Simulation summary

| compound | symmetry | case | lab value | theory | remark | result |
|---|---|---|---|---|---|---|
| monoclinic AlGaCl$_6$ | C2 | free-standing 2D crystal, N = 2 layers | - | PBE+D4 | - | direction-averaged hole mass m$_h$ (harmonic mean) 2.143 m₀ |
| thortveitite-type Mg$_2$As$_2$O$_7$(110) | - | 15.5 Å slab | - | HSE06@PBE | doubtful: differences from other cells or methods may come from unequal k-meshes, smearings or other settings | calculated E$_g$ 5.02 eV |
| Ta2NbCN2 | P1 | neutral Nb vacancy, 36-atom cell, from the pure elements | - | SevenNet-l3i5 (machine-learned potential) | - | defect formation enthalpy ΔH$_f$ 4.47 eV |
| TiSe$_2$ | - | free-standing 2D crystal | - | r²SCAN | - | unit-cell edge length a 3.557 angstrom; thickness between the outermost atoms 3.043 angstrom |
| monoclinic InAl$_3$As$_4$(010) | Cm | 8.2 Å slab | - | PET-OMAD-S (machine-learned potential) | - | surface energy σ 0.63 J/m2 |
| monoclinic YCBr | C2/m | - | - | PBE+D3(BJ) | - | D(E) averaged from about 0.2 eV below to about 0.2 eV above E$_F$ 0.276 states/eV per atom |
| C49 ZrSi$_2$ | - | neutral Zr monovacancy (VZr), 30-atom supercell, Si-rich conditions | - | r²SCAN+D3(BJ)-ATM | doubtful: it includes the strain energy of another functional's geometry | defect formation enthalpy ΔH$_f$ 2.15 eV |
| orthorhombic Al$_4$As$_3$Sb | Pmm2 | Se-on-Sb substitution (SeSb), on 1 of 4 sublattice sites | - | r²SCAN | - | calculated width of the largest electronic gap close to E$_F$ 1.288 eV; calculated occupied-unoccupied gap 0.000 eV |
| orthorhombic Ga$_2$AlAs$_3$(010) | Imm2 | 12.1 Å slab | - | HSE06@PBE | - | calculated E$_g$ 1.55 eV |
| rhombohedral AgSbTe$_2$(11$\bar{2}$0) | - | 6.4 Å slab | bulk AgSbTe2 (rocksalt, Fm-3m): band gap = 0.01 eV | GGA-PBE | - | calculated E$_g$ 0.00 eV |
| A-site-ordered perovskite SrCu$_3$Sn$_4$O$_{12}$ | - | Ag-on-Cu substitution (AgCu), on 1 of 6 sublattice sites | - | PBE+U | - | total spin magnetic moment of the cell 3.986 μ_B; largest local spin magnetic moment μ$_{spin}$ 0.675 μ_B |
| rhombohedral MoSi$_7$C$_8$ | R3m | N-on-C substitution (NC) (site 1 of 8), 12.5% N substitution | - | GGA-PBE | - | unit-cell edge length a 3.085 angstrom; cell parameter along the c axis 62.26 angstrom; avg. dopant–NN distance (4 neighbors) 1.909 angstrom; ΔV/V (per-atom volumes) -1.018 % |
| trigonal NbVN$_2$(11$\bar{2}$0) | P3m1 | 7.8 Å slab | - | WC | - | D(E) averaged from about 0.2 eV below to about 0.2 eV above E$_F$ 0.552 states/eV per atom |
| tetragonal Bi$_2$O$_2$S(100) | I4/mmm | 3.8 Å slab | - | PBE+D3(BJ) | doubtful: it includes the strain energy of another functional's geometry | surface energy σ 0.59 J/m2 |
| monoclinic Mg$_4$ZnO$_5$ | C2/m | neutral O monovacancy (VO) (next to 5 Mg and 1 Zn), periodic cell with 30 atoms | - | HSE06@PBE | - | calculated width of the largest electronic gap close to E$_F$ 3.920 eV; calculated occupied-unoccupied gap 3.920 eV |
| orthorhombic VCoSi(010) | Pnma | 3.5 Å slab | - | GGA-PBE | doubtful | D(E) averaged from about 0.2 eV below to about 0.2 eV above E$_F$ 0.905 states/eV per atom |
| rocksalt HoBi | - | - | - | r²SCAN | - | net magnetization 1.96 μB/atom |
| trigonal PbBrI | P3m1 | free-standing 2D crystal, 1L | - | WC | doubtful | electron affinity χ 3.88 eV |
| rhombohedral GaAlP$_2$ | R3m | - | - | PBE+D3 | doubtful: it includes the strain energy of another functional's geometry | formation energy per atom -0.61 eV atom⁻¹ |
| monoclinic HfTiO$_4$(001) | P2/c | 5.0 Å slab | - | GGA-PBEsol | - | valence band maximum below the vacuum level 6.07 eV |
| cubic Ga$_4$Sb$_3$P | P$\bar{4}$3m | - | - | GGA-PBEsol | - | longitudinal sound speed in the polycrystalline material 4.396 km/s; transverse sound velocity v$_t$ of the polycrystalline aggregate 2.529 km/s; elastic Debye temperature θ$_D$ 281.4 K |
| monoclinic Si$_4$GeSn$_3$ | Cm | Bi-on-Ge substitution (BiGe), on 1 of 4 sublattice sites | - | GGA-PBE | - | unit-cell edge length a 8.458 angstrom; cell parameter along the b axis 8.511 angstrom; cell parameter along the c axis 5.980 angstrom; avg. dopant–NN distance (4 neighbors) 2.807 angstrom; ΔV/V (per-atom volumes) 2.428 % |
| LiAlO2 | P41212 | - | a = 5.169, c = 6.268 Å (γ) | GGA-PBEsol | - | unit-cell edge length a 5.174 angstrom; cell parameter along the c axis 6.264 angstrom |
| tetragonal BiAsF$_{10}$ | P4/m | - | - | HSE | doubtful: it includes the strain energy of another functional's geometry | mixing enthalpy with respect to I4/m BiF$_5$ and I4/m AsF$_5$ 36.61 meV per atom |
| MoTe$_4$Br | - | free-standing 2D crystal | - | GGA-PBEsol | - | unit-cell edge length a 6.768 angstrom; cell parameter along the b axis 15.71 angstrom; thickness between the outermost atoms 4.547 angstrom |
| beta-brass (CuZn) | - | - | - | r²SCAN | - | D(E) averaged from about 0.4 eV below to about 0.4 eV above E$_F$ 0.246 states/eV per atom |
| triclinic WMo$_3$S$_8$ | P1 | Ta-on-Mo substitution (TaMo) (site 2 of 3), on 1 of 12 sublattice sites | - | GFN1-xTB (tight binding) | - | calculated width of the largest electronic gap close to E$_F$ 0.917 eV; calculated occupied-unoccupied gap 0.000 eV |
| monoclinic GaAlS$_3$(001) | C2/m | 20.3 Å slab | - | r²SCAN | - | valence band maximum below the vacuum level 6.79 eV |
| W2GeSi3 | Amm2 | - | - | GGA-PBE | - | formation energy per atom -0.21 eV atom⁻¹ |
| cubic TeSe$_7$ | Pm$\bar{3}$m | - | - | PET-OMAD-S (machine-learned potential) | - | formation energy per atom 0.09 eV atom⁻¹ |
| rhombohedral In$_2$Ga$_3$P$_5$(11$\bar{2}$0) | R3m | 5.9 Å slab | - | LDA | - | valence band maximum below the vacuum level 5.45 eV |
| zinc-blende HfC | F-43m | (110) surface, 14.3 Å film | - | GGA-PBE | - | electron affinity χ 3.00 eV |